* Cs2CuAuBr6 (I4/mmm), (100) surface, 11.3 Å film: HISS+SOC calculated smallest direct gap 1.968 eV